Computed values

With r2SCAN+rVV10, we obtain for YInSe3 (R3m) an incompressibility of 36 GPa. Calculations on Sr2Fe2Ge2N (C2/m) with r2SCAN+DMFT at 600 K with a fixed double counting yield a share of the density of states projected onto magnetic ions at the poorer gap edge in dynamical mean-field theory (0 if there is no gap or a wide band sets it) of 0.00 % and a mean long-time local moment on iron in dynamical mean-field theory of 0.55 Bohr magnetons. With r2SCAN+rVV10, we obtain for LaMg2Ni (Cmcm) a formation energy from the elements of -0.2 eV/atom. Calculations on the (101) surface of KAg9Al2 (I41/amd) with r²SCAN yield an E_vac − EF of 3.5 eV. Calculations on Sc2RuAu (Fm-3m) with the RPA on the bulk modulus (on r2SCAN's orbitals) yield a bulk modulus K calculated within the RPA of 135.8 GPa. Calculations on ilmenite-type manganese(II) titanate with r2SCAN+U yield an average linear thermal expansion coefficient at 300 K from r2SCAN+U in the full quasi-harmonic approximation of 8.7 ppm/°C and a fraction of the positive contribution to thermal expansion canceled by modes with negative Grüneisen parameters at 300 K (r2SCAN+U) of 0.00 %. With r2SCAN+rVV10, we obtain for CuAu2NbTe4 (P-42m) a computed VBM–CBM gap of 0.9 eV. Calculations on MgInAlTe4 (I-4) with r2SCAN+rVV10 yield a density ρ of 4.79 g/cc, an energy relative to the most stable decomposition products of -2 meV per atom and a cohesive energy of 3.25 eV/atom. Calculations on potassium dodecahydrododecaborate (K2B12H12) (Fm-3) with r²SCAN yield an incompressibility of 13 GPa. With r2SCAN+rVV10, we obtain for CaPbTe2 (R-3m) a magnetic moment of 0.0 μ_B/atom. Calculations on CaRh2O4 (Pnma) with HSE06 yield a computed VBM–CBM gap of 2.8 eV. Calculations on MgAl2GeN4 (I-42m) with AFQMC on cohesion (against r2SCAN) yield a change in cohesive energy on going from DFT to auxiliary-field QMC of 0.03 eV/atom. Calculations on the (0001) face of thallium indium diselenide (TlInSe2) (R-3m) with r2SCAN+rVV10 yield a VBM depth below vacuum of 4.2 eV. With spin-polarised G₀W₀@HSE06, we obtain for InVO3 (Pnma) a height of the lowest empty d state above the conduction band bottom from one-shot GW on top of HSE06 of 1.05 eV. As measured, InP (F-43m) has a shear modulus of 34 GPa and a Young's modulus of 95 GPa (polycrystal). With r²SCAN, we obtain for wurtzite InP (P63mc) a shear modulus of 34 GPa and a tensile modulus of 87 GPa. Calculations on C15 ScNi2 with r²SCAN yield a density ρ of 6.71 g/cc, an energy relative to the most stable decomposition products of -65 meV per atom, a cohesive energy of 4.93 eV/atom and a N(EF) of 0.63 per eV per atom. With PBEsol, we obtain for ScNi2Si3 (I4/mmm) a shear modulus of 77 GPa and a tensile modulus of 197 GPa. With r²SCAN, we obtain for MnPd5Zn2 (100) (I4/mmm) an E_vac − EF of 4.6 eV. With HSE06+D3, we obtain for KC6O3NH4 (P2_1/c) a magnetic moment of 0.0 μ_B/atom. With rVV10, we obtain for Sb2Se2S (R-3m) a density ρ of 5.29 g/cc, an energy relative to the most stable decomposition products of -3 meV per atom and a N(EF) of 0.00 per eV per atom. With r²SCAN, we obtain for GeSi7 (P-43m) a volume of 20 Å³/atom. With r²SCAN, we obtain for ErFeIr (Imma) (remark: 4f moments left out) a magnetic moment of 0.9 μ_B/atom. With diffusion Monte Carlo on cohesion (with LDA's fixed nodes), we obtain for BaAlO(BO3) (P-6) an E_coh (DMC) of 6.25 eV/atom. With r2SCAN+rVV10, we obtain for V3Te (Pm-3n) a volume of 14 Å³/atom. Calculations on Ca2AgZn3 (Cm) with r²SCAN yield a shear modulus of 22 GPa and a tensile modulus of 57 GPa. With r²SCAN, we obtain for BaGe7P12 (R-3) a shear modulus of 18 GPa and a tensile modulus of 47 GPa. Calculations on Ta2WRu (Fm-3m) with r²SCAN yield a density ρ of 16.56 g/cc, an energy relative to the most stable decomposition products of -17 meV per atom, a cohesive energy of 7.87 eV/atom and a N(EF) of 0.25 per eV per atom. Calculations on NaGdTiO4 (Pbcm) with a test of r2SCAN+U's magnetic order (no splitting calculated) (remark: not an altermagnet) yield a mean AM spin splitting at the HSE06 level of 0.000 eV. Measurements on Si3N4 (P31c) find a density of 3.18 g/cm³ (α, ceramic, sintered). Calculations on α-silicon nitride with derived from the RPA on the volume (on r2SCAN's orbitals) yield a density calculated in the random-phase approximation of 3.167 g/cc. With r²SCAN, we obtain for Lu2Co3Ru (R-3m) a formation energy from the elements of -0.3 eV/atom. Calculations on Li9Mn10O20 (P-1) with r2SCAN+U yield a formation energy from the elements of -2.1 eV/atom. Calculations on CoAuSe4 (P2/m) with r²SCAN yield a formation energy from the elements of -0.1 eV/atom.